[PBEsol] Nb3Mo3SnGe [R3]: phonon-induced electrical resistivity parallel to the basal plane at room temperature = 52.45 μΩ·cm, phonon-limited resistivity along the c axis at room temperature = 50.03 μΩ·cm, e-ph coupling constant = 0.412, electronic mean free path at room temperature = 4.186 nm
[r2SCAN] Ti3MoN4 [P-6m2], with the lattice vectors of W3MoN4: phonon-induced electrical resistivity parallel to the basal plane at room temperature = 65.17 μΩ·cm, phonon-limited resistivity along the c axis at room temperature = 74.11 μΩ·cm, e-ph coupling constant = 0.534, electronic mean free path at room temperature = 2.820 nm
[r2SCAN] LiCo6P4 [P-6m2]: phonon-induced electrical resistivity parallel to the basal plane at room temperature = 58.62 μΩ·cm, phonon-limited resistivity along the c axis at room temperature = 63.94 μΩ·cm, e-ph coupling constant = 0.357, electronic mean free path at room temperature = 3.496 nm
[r2SCAN] Ta3ZrN4 [P-6m2], with the lattice vectors of Ta3NbN4: phonon-induced electrical resistivity parallel to the basal plane at room temperature = 18.46 μΩ·cm, phonon-limited resistivity along the c axis at room temperature = 107.2 μΩ·cm, e-ph coupling constant = 0.308, electronic mean free path at room temperature = 14.32 nm